DFT results

Within PBE, ordered CdTe0.5Se0.5 in #123 (remark: doubtful: it includes the strain energy of another functional's geometry) is found to have an enthalpy of mixing ΔH_mix from the Fm-3m end members CdTe and CdSe of 34.50 meV/atom.